| formula | space group | case | theory | result |
|---|---|---|---|---|
| HfPd<sub>4</sub>Au<sub>4</sub>(001) | I4/mmm | t<sub>film</sub> = 5.8 Å | r²SCAN | electronic density of states near the Fermi level (within about 0.2 eV) 0.555 states/eV per atom |
| CoCu2Al | R3m | - | vdW-DF2 | electronic density of states near the Fermi level (within about 0.2 eV) 0.663 states/eV per atom; mean Fermi velocity ⟨v<sub>F</sub>⟩ 3.284 10⁵ m/s; spin polarization P close to the Fermi level -38.18 %; maximum atom-resolved spin moment 0.868 Bohr magnetons |
| Ta<sub>2</sub>VW<sub>3</sub>(110) | P4/mmm | t<sub>film</sub> = 4.5 Å | HSE | electronic density of states near the Fermi level (within about 0.2 eV) 0.963 states/eV per atom |
| Pt2NiAg | R-3m | (11-20) surface, 5.5 Å film | GGA-PBEsol | electronic density of states near the Fermi level (within about 0.2 eV) 1.413 states/eV per atom; spin polarization P close to the Fermi level -62.71 %; maximum atom-resolved spin moment 0.941 Bohr magnetons |
| Fe2Pd3Ni | - | (100) film, about 12 Å thick ({112} on the underlying tetragonal axes) | BLYP | electronic density of states near the Fermi level (within about 0.2 eV) 0.817 states/eV per atom; spin polarization P close to the Fermi level -63.64 %; maximum atom-resolved spin moment 3.238 Bohr magnetons |
| Hf<sub>4</sub>CN<sub>3</sub>(110) | P4/mmm | t<sub>film</sub> = 9.1 Å | r²SCAN | electronic density of states near the Fermi level (within about 0.2 eV) 0.256 states/eV per atom |
| HfRu<sub>2</sub>Si<sub>2</sub>(100) | I4/mmm | t<sub>film</sub> = 8.1 Å | WC | electronic density of states near the Fermi level (within about 0.2 eV) 0.591 states/eV per atom |
| CaYIr | - | thin film exposing the (110) face, around 7 angstroms thick, outermost calcium swapped out for lanthanum | vdW-DF2 | electronic density of states near the Fermi level (within about 0.2 eV) 1.195 states/eV per atom |